Calculated properties

| compound | method | remark | activation barrier from the adsorbed reactant [eV] |
|---|---|---|---|
| dissociation of adsorbed CHOH into adsorbed COH and H on Rh(111) | r2SCAN+rVV10//rev-vdW-DF2 | the same calculation in rev-vdW-DF2 missed its lab check; the slab's lower magnetic state isn't used; the top lies below the separated reactants or products | -0.04 |
| dissociation of adsorbed CH2NCH into CH2NC* and H* on Si-terminated NiSi2(111) | optB88-vdW//rev-vdW-DF2 | the same calculation in rev-vdW-DF2 missed its lab check; the surface itself rearranges | 1.29 |